DFT results

[GGA-PBE] Ga2AlAs3 (gallium aluminum arsenide) (Cm), neutral As_Ga defect, 30-atom supercell (remark: doubtful): theoretical largest gap near E_F = 0.531 eV